1. Ti₃PN (Cmcm): DFT (r2SCAN) mean Ti Bader volume 10.3 Å³, mean P Bader volume 20.5 Å³, mean N Bader volume 11.5 Å³
2. SrNp₂N₄ (Cmcm): DFT (r2SCAN) mean Sr Bader volume 16.6 Å³, mean Np Bader volume 16.5 Å³, mean N Bader volume 14.5 Å³
3. K2Hg2TeO6 (C2/m): DFT (r2SCAN) mean K Bader volume 19.3 Å³, mean Hg Bader volume 19.5 Å³, mean Te Bader volume 8.9 Å³, mean O Bader volume 14.8 Å³
4. Y₁₁Ni₄In₉ (Cmmm): DFT (r2SCAN) mean Y Bader volume 17.4 Å³, mean Ni Bader volume 22.2 Å³, mean In Bader volume 32.0 Å³
5. CoPd3Al6 (P3m1): DFT (r2SCAN) mean Co Bader volume 23.6 Å³, mean Pd Bader volume 27.3 Å³, mean Al Bader volume 7.8 Å³
6. ScNi₂In (P6₃/mmc): DFT (r2SCAN) mean Sc Bader volume 11.0 Å³, mean Ni Bader volume 16.4 Å³, mean In Bader volume 19.6 Å³
7. NaPTeO5 (P-1): DFT (r2SCAN) mean Na Bader volume 8.5 Å³, mean P Bader volume 2.8 Å³, mean Te Bader volume 17.0 Å³, mean O Bader volume 15.6 Å³
8. Mg₂RhPt (Fm3̄m): DFT (r2SCAN) mean Mg Bader volume 5.0 Å³, mean Rh Bader volume 22.8 Å³, mean Pt Bader volume 27.0 Å³
9. CaSeO4 (Cmce): DFT (r2SCAN) mean Ca Bader volume 11.7 Å³, mean Se Bader volume 7.9 Å³, mean O Bader volume 15.8 Å³
10. AgGa₂Sn (C2/c): DFT (r2SCAN) mean Ag Bader volume 19.5 Å³, mean Ga Bader volume 19.0 Å³, mean Sn Bader volume 25.6 Å³
11. TiV4Mo (P21/m): DFT (r2SCAN) mean Ti Bader volume 11.2 Å³, mean V Bader volume 13.8 Å³, mean Mo Bader volume 21.1 Å³
12. Y5SnGe2 (I4/mcm): DFT (r2SCAN) mean Y Bader volume 19.2 Å³, mean Sn Bader volume 46.3 Å³, mean Ge Bader volume 33.2 Å³
13. BaAgBiSe₃ (P2₁/m): r2SCAN+rVV10 mean Ag Bader volume 19.8 Å³, mean Ba Bader volume 27.5 Å³, mean Bi Bader volume 23.0 Å³, mean Se Bader volume 33.7 Å³
14. KHf(CO₃)(PO₄) (P2₁): DFT (r2SCAN) mean K Bader volume 22.0 Å³, mean Hf Bader volume 10.2 Å³, mean C Bader volume 3.4 Å³, mean P Bader volume 2.7 Å³, mean O Bader volume 17.3 Å³
15. CaAu₉Bi₂ (P6₃/mmc): DFT (r2SCAN) mean Ca Bader volume 14.9 Å³, mean Au Bader volume 21.0 Å³, mean Bi Bader volume 25.1 Å³
16. Ti₃RuS₆ (R3̄): DFT (r2SCAN) mean Ti Bader volume 9.0 Å³, mean Ru Bader volume 13.9 Å³, mean S Bader volume 21.7 Å³
17. Zr₂As₂TeS (Imm2): DFT (r2SCAN) mean Zr Bader volume 13.8 Å³, mean As Bader volume 23.9 Å³, mean Te Bader volume 28.4 Å³, mean S Bader volume 24.3 Å³
18. TaPd4Au4 (I4/mmm): DFT (r2SCAN) mean Ta Bader volume 12.5 Å³, mean Pd Bader volume 15.5 Å³, mean Au Bader volume 17.9 Å³
19. Ga (C2/m): DFT (r2SCAN) mean Ga Bader volume 18.1 Å³
20. BaSr₂Ga₂Ge₂ (Immm): DFT (r2SCAN) mean Ba Bader volume 28.2 Å³, mean Sr Bader volume 22.4 Å³, mean Ga Bader volume 25.1 Å³, mean Ge Bader volume 39.1 Å³
21. Ca₂NbMoO₆ (P2₁/c): r2SCAN+U mean Ca Bader volume 11.6 Å³, mean Nb Bader volume 8.8 Å³, mean Mo Bader volume 12.1 Å³, mean O Bader volume 13.1 Å³
22. ScRhAu₂ (P4/mmm): DFT (r2SCAN) mean Sc Bader volume 9.8 Å³, mean Rh Bader volume 17.8 Å³, mean Au Bader volume 19.3 Å³
23. C₁₂H₁₄CdN₄O₇S (Cc): r2SCAN+rVV10 mean Cd Bader volume 14.9 Å³, mean C Bader volume 10.3 Å³, mean O Bader volume 16.0 Å³, mean N Bader volume 9.7 Å³, mean H Bader volume 5.6 Å³, mean S Bader volume 23.2 Å³
24. Pb5Bi2Po2S6 (P-3m1): r2SCAN+rVV10 mean Pb Bader volume 24.5 Å³, mean Bi Bader volume 26.2 Å³, mean Po Bader volume 41.5 Å³, mean S Bader volume 28.1 Å³
25. C13H14N2O5S (P-1): r2SCAN+rVV10 mean C Bader volume 9.1 Å³, mean H Bader volume 5.2 Å³, mean O Bader volume 17.3 Å³, mean N Bader volume 11.8 Å³, mean S Bader volume 30.1 Å³
26. SrSnF₄ (P4/nmm): r2SCAN+rVV10 mean Sr Bader volume 16.4 Å³, mean Sn Bader volume 22.5 Å³, mean F Bader volume 13.3 Å³
27. Co2SiO4 (Pnma): r2SCAN+U mean Co Bader volume 9.5 Å³, mean Si Bader volume 2.9 Å³, mean O Bader volume 13.1 Å³
28. Pt8As (I4/mmm): DFT (r2SCAN) mean Pt Bader volume 15.7 Å³, mean As Bader volume 13.2 Å³
29. Sn₄(PO₄)₃ (P6₃): DFT (r2SCAN) mean Sn Bader volume 22.5 Å³, mean P Bader volume 2.8 Å³, mean O Bader volume 15.2 Å³
30. C10H8Br2Fe (P21): r2SCAN+rVV10 mean Fe Bader volume 10.2 Å³, mean C Bader volume 10.6 Å³, mean H Bader volume 6.5 Å³, mean Br Bader volume 33.8 Å³
31. Ca₂Au₃Zn₄Al (P4̄m2): DFT (r2SCAN) mean Ca Bader volume 14.2 Å³, mean Au Bader volume 28.1 Å³, mean Zn Bader volume 17.1 Å³, mean Al Bader volume 14.0 Å³
32. CoCl₂·4H₂O (P2₁/c): r2SCAN+U+rVV10 mean Co Bader volume 9.7 Å³, mean O Bader volume 15.7 Å³, mean H Bader volume 1.9 Å³, mean Cl Bader volume 28.9 Å³